At the HSE level, Sc on Hf's site next to Si on Hf's site in HfZrO4 in Pc (polar orthorhombic phase, Hf and Zr in alternate (001) planes, charge 0, spin 1/2, about C1 symmetry, nucleus: Sc with 7 O at 2.04 to 2.80 Å, part of the defect, 2.8 Å from the atom with the most spin) (remark: transition-metal guests' couplings missed their lab check; a lower, rearranged state exists) shows a principal ⁴⁵Sc hyperfine value (smallest in size) of -1.58 MHz, a principal ⁴⁵Sc hyperfine value (middle in size) of -3.67 MHz, a principal ⁴⁵Sc hyperfine value (largest in size) of -3.72 MHz and a core-polarization part of the isotropic ⁴⁵Sc hyperfine coupling of 0.19 MHz.